Formula, Case, Method, Remark, ΔE_B(O 1s) with respect to the pristine-film O average [eV]
amorphous InGaZnO4, "O atom (neighbours Zn at 1.89 Å (which has 4 O), Ga at 1.89 Å (5 O), In at 2.20 Å (6 O), In at 2.49 Å (5 O); 3.98 Å from the defect) at an O vacancy holding one H (charge +1; as H on metal; the missing O was bonded to 3 In and 1 Zn; nearest metals Zn at 2.1 Å, In at 2.1 Å, In at 2.6 Å, In at 2.8 Å and Ga at 3.0 Å)", r²SCAN ΔSCF, "not checked against measurements; a learned potential made the glass; the structure isn't a minimum in HSE06; without the cell's charged background, about 0.2 eV higher per unit of positive charge", -0.17